First-principles data

Compound	Space group	Functional	Bulk modulus [GPa]
Zn2CdPb4STe6	Cm	PET-MAD-S 1.6 (machine-learned potential)	23
GdHgGa	P63/mmc	SevenNet-l3i5 (machine-learned potential)	66